| Compound | Space group | System | Method | Result |
|---|---|---|---|---|
| gallium orthotantalate | Cmmm | - | PET-OMat-S (machine-learned potential) | bulk modulus B 180 GPa |
| In3Al2N3As2 | R3m | - | HSE06 | enthalpy of formation -0.1 eV/atom |
| HgMg4STe4 | R3m | - | r2SCAN | orientationally averaged effective hole mass (harmonic average) 0.274 m0 |
| Ca2NI | P63/mmc | at a pressure of 0.5 GPa | HSE06 | calculated E_g 3.4 eV |